DFT results

Within SCAN, Li1 Pd1 Ti1 Tl1 [F-43m] is found to have an average electron effective mass of 1.75 mₑ. Au1 Li1 O2 [Cmcm] was studied in GGA-PBEsol, where its average electron effective mass equals 0.84 mₑ. KNa2SbSeS3 [Cm] was studied in r²SCAN, where its average electron effective mass equals 1.01 mₑ. B4P2AsSb [P3m1] was studied in r²SCAN (remark: doubtful: the gap is so narrow that the bands may be inverted), where its average electron effective mass equals 0.36 mₑ. Within r²SCAN, ordered Ba<sub>0.5</sub>Ca<sub>0.5</sub>SnTe<sub>2</sub> [P2/m] is found to have an average electron effective mass of 0.23 mₑ. Ga1 Mg1 Se2 Te2 Tl1 [C2] was studied in r²SCAN, where its average electron effective mass equals 0.26 mₑ. Within LDA, Pb2 S3 Sr1 [Immm] is found to have an average electron effective mass of 0.23 mₑ. ordered Cs<sub>0.5</sub>K<sub>0.5</sub>RbTe [P-3m1] was studied in PBEsol+D3(BJ), where its average electron effective mass equals 0.24 mₑ. ordered Mg<sub>1.5</sub>Zn<sub>0.5</sub>SiO<sub>4</sub> [Cm] was studied in r²SCAN, where its average electron effective mass equals 0.41 mₑ. Within GGA-PBEsol, ordered Sr<sub>0.5</sub>Ca<sub>0.5</sub>Te<sub>3</sub> [P-4] is found to have an average electron effective mass of 0.17 mₑ. As1 Mg1 P1 Si1 [I2<sub>1</sub>2<sub>1</sub>2<sub>1</sub>] was studied in WC, where its average electron effective mass equals 0.34 mₑ. ordered Mg<sub>0.2</sub>Cd<sub>0.8</sub>Se<sub>0.2</sub>Te<sub>0.8</sub> [Imm2] was studied in LDA, where its average electron effective mass equals 0.07 mₑ. Within r²SCAN, Na2Li3InO4 [C2] is found to have an average electron effective mass of 0.46 mₑ. Within r²SCAN, Br2 Cl4 Cs2 In1 Na1 [I4/mmm] is found to have an average electron effective mass of 0.43 mₑ. Within r²SCAN, Sc5In3N8 [Pmmm] is found to have an average electron effective mass of 0.37 mₑ. aluminum niobate (AlNbO<sub>4</sub>) [I-4m2] (I-4m2 starting geometry) was studied in r²SCAN (remark: doubtful), where its average electron effective mass equals 0.58 mₑ. Within PBEsol+U, ordered Hf<sub>0.5</sub>Zr<sub>0.5</sub>RhAs [P-4m2] is found to have an average electron effective mass of 0.44 mₑ. Within r²SCAN, ordered Mg<sub>0.25</sub>Cd<sub>0.75</sub>Te<sub>0.5</sub>S<sub>0.5</sub> [Fmm2] is found to have an average electron effective mass of 0.16 mₑ. Cu1 Ga1 Hg2 S4 [I-4] was studied in HSE, where its average electron effective mass equals 0.12 mₑ. Ge3 S5 Se1 [Cm] was studied in r²SCAN+rVV10 (remark: doubtful), where its average electron effective mass equals 0.34 mₑ. Within TASK, SrBePH [P3m1] is found to have an average electron effective mass of 0.53 mₑ. LaRhH6 [R-3m] was studied in GGA-PBEsol (remark: doubtful), where its average electron effective mass equals 0.53 mₑ. TeSe5 [C2] was studied in LDA (remark: doubtful: the gap is so narrow that the bands may be inverted), where its average electron effective mass equals 0.06 mₑ. ordered Mg<sub>0.8</sub>Hg<sub>0.2</sub>S<sub>0.4</sub>Se<sub>0.6</sub> [R3m] was studied in r²SCAN, where its average electron effective mass equals 0.19 mₑ. Within r²SCAN+D3(BJ), ordered W<sub>0.5</sub>Mo<sub>0.5</sub>S<sub>1.75</sub>Se<sub>0.25</sub> [P3m1] is found to have an average electron effective mass of 0.63 mₑ. Within r²SCAN, ZnCd4SSeTe3 [Cm] is found to have an average electron effective mass of 0.10 mₑ. Within LDA, K1 La1 O6 Ti2 [C2/m] is found to have an average electron effective mass of 1.20 mₑ. ordered Cs<sub>3</sub>AuI<sub>1.5</sub>Br<sub>0.5</sub> [C2] was studied in r²SCAN, where its average electron effective mass equals 0.69 mₑ. H5 K2 Sc1 [P4/mmm] was studied in vdW-DF3-opt1 (remark: doubtful), where its average electron effective mass equals 1.06 mₑ. Na2HPS4 [Cm] was studied in GGA-PBEsol, where its average electron effective mass equals 1.00 mₑ. Cl4 Na1 O1 V1 [C2] was studied in rVV10 (remark: doubtful), where its average electron effective mass equals 2.35 mₑ. Within GGA-PBEsol, Bi1 Br6 Cs1 Pb1 [P312] is found to have an average electron effective mass of 0.63 mₑ.